Computed values

When a (010)-oriented surface of Pb₅S₂SeTe₂ (Imm2) (thickness t = 12.4 Å) is calculated with HSEsol, the ionization potential is 4.8 eV.
When the (010) surface of OsSbTe (P21/c) (9.8 Å film) is calculated with HSE06, the work function is 4.6 eV.
We ran PET-OMat-S (machine-learned potential) on MnPd₂Pt₂Zn₃ (Pmmm) and found that its shear modulus (Hill average) is 56.29 GPa, its Young's modulus (Hill average) is 150.2 GPa, its highest zone-centre vibration of the computed cell is 215.2 cm⁻¹, its energy of mixing from MnPd4Zn3 and MnPt4Zn3 in the Pmmm structure is -2.430 meV/atom, its Poisson's ratio (Hill average) is 0.335 and its longitudinal speed of sound in a polycrystal is 4.330 km/s.
We ran r2SCAN on a (010)-oriented surface of K₂AgVS₄ (Fddd) (thickness t = 9.6 Å) and found that its ionization potential is 5.0 eV.